First-principles data

Calculations on Zr on the Hf site complexed with N on the O site in m-HfO2 (charge +2, spin 1/2, on the O site with 3 Hf at a mean 2.08 Å, about C1 symmetry, nucleus: Hf with 6 O at 2.05 to 2.23 Å and 1 N at 2.24 Å, 2.24 Å from the atom with the most spin) with PBEsol on HSE06 geometries (remark: the isotropic part lacks core polarization) yield a ¹⁷⁷Hf isotropic hyperfine parameter a_iso of -12.4 MHz and a ¹⁷⁷Hf anisotropic hyperfine parameter b (A∥ = a + 2b) of -0.60 MHz.